K2CePuO4 (P2/m); r2SCAN+U; Pu–O nearest-neighbor distance 2.40 Å; Ce–O nearest-neighbor distance 2.42 Å; K–O nearest-neighbor distance 2.83 Å
Y6Ru5In (Cmmm); r2SCAN; Y–Ru nearest-neighbor distance 2.89 Å; Y–In nearest-neighbor distance 3.06 Å
Rb2YAcO4 (P2/m); r2SCAN; Y–O nearest-neighbor distance 2.31 Å; Ac–O nearest-neighbor distance 2.51 Å; Rb–O nearest-neighbor distance 2.92 Å
Mg2CuAu8 (Immm); r2SCAN; Cu–Au nearest-neighbor distance 2.52 Å; Mg–Au nearest-neighbor distance 2.77 Å
Ta2PtSe6 (C2/m); r2SCAN+rVV10; Pt–Se nearest-neighbor distance 2.50 Å; Ta–Se nearest-neighbor distance 2.56 Å
LiCm2IrO6 (P21/c); r2SCAN; Ir–O nearest-neighbor distance 1.95 Å; Li–O nearest-neighbor distance 2.03 Å; minimum Cm–O interatomic distance 2.31 Å
CuCoMnO4 (P4122); r2SCAN+U; Co–O nearest-neighbor distance 1.92 Å; Mn–O nearest-neighbor distance 1.93 Å; Cu–O nearest-neighbor distance 1.96 Å
PaNiBN (P4/nmm); r2SCAN; B–N nearest-neighbor distance 1.52 Å; Ni–B nearest-neighbor distance 2.12 Å; Pa–N nearest-neighbor distance 2.37 Å
Zr4CrZn3 (P4/mmm); r2SCAN; Zr–Cr nearest-neighbor distance 2.87 Å; Zr–Zn nearest-neighbor distance 2.87 Å
Zr4Nb2C3Bi3 (C2/c); r2SCAN; Nb–C nearest-neighbor distance 2.24 Å; Zr–C nearest-neighbor distance 2.32 Å; Zr–Bi nearest-neighbor distance 3.07 Å
BaCaSi4 (Pbam); r2SCAN; nearest-neighbour spacing d(Si–Si) 2.34 Å; Ca–Si nearest-neighbor distance 3.02 Å; Ba–Si nearest-neighbor distance 3.46 Å
Ti5Rh6Cu (Immm); r2SCAN; Ti–Rh nearest-neighbor distance 2.57 Å; Rh–Cu nearest-neighbor distance 2.73 Å
Tl2Pu3TeO12 (C2); r2SCAN; Te–O nearest-neighbor distance 1.91 Å; Pu–O nearest-neighbor distance 1.98 Å; Tl–O nearest-neighbor distance 2.71 Å
CuNiF5 (Immm); r2SCAN+U; Cu–F nearest-neighbor distance 1.80 Å; Ni–F nearest-neighbor distance 1.89 Å
Sc2Ru3Cu (R-3m); r2SCAN; Ru–Cu nearest-neighbor distance 2.55 Å; Sc–Ru nearest-neighbor distance 2.98 Å
Na2BaAs4 (C2/c); r2SCAN+rVV10; nearest-neighbour spacing d(As–As) 2.43 Å; Na–As nearest-neighbor distance 3.02 Å; Ba–As nearest-neighbor distance 3.30 Å